DFT results

beta-copper iodide in P-3m1, 2D sheet, 2 ML by PET-OMat-S+D3(BJ) (machine-learned potential) → cleavage energy 0.39 J/m^2
LuH₂Br in R-3m, 2D sheet, 2 ML by HSE06+D3 → cleavage energy 0.20 J/m^2
Zr₃VTe₈ in R-3m, 2D sheet, 2 ML by r2SCAN+D3(BJ) → cleavage energy 0.37 J/m^2
ZrS₂I₂ in P-1, 2D sheet, 3 ML by PET-OMAD-S+D3(BJ) (machine-learned potential) → cleavage energy 0.46 J/m^2
WMo2SnS8 in Pm, sheet, 2 layers by r2SCAN+D3(BJ) → cleavage energy 0.41 J/m^2
AsP₃ in Pm, 2D sheet, 2 ML by r2SCAN+D3(BJ) → cleavage energy 0.24 J/m^2
W₂SnS₄Se₂ in Cm, 2D sheet, 1 monolayer by r2SCAN+D3(BJ) → cleavage energy 0.40 J/m^2
Sn2SSe in Pmc21, sheet, 2 layers by rev-vdW-DF2 → cleavage energy 0.49 J/m^2
ScSCl in Pmmn, 2D sheet, 2 ML by SevenNet-0+D3(BJ) (machine-learned potential) → cleavage energy 0.19 J/m^2
Sn2S3 in P21/m, sheet, 1 layer by r2SCAN+rVV10 → cleavage energy 0.32 J/m^2
14H-lead(II) iodide in P3m1, 2D sheet, 4 ML by r2SCAN+rVV10 → cleavage energy 0.19 J/m^2
SrGe₂P₂ in R-3m, 2D sheet, 2 ML by BEEF-vdW → cleavage energy 0.39 J/m^2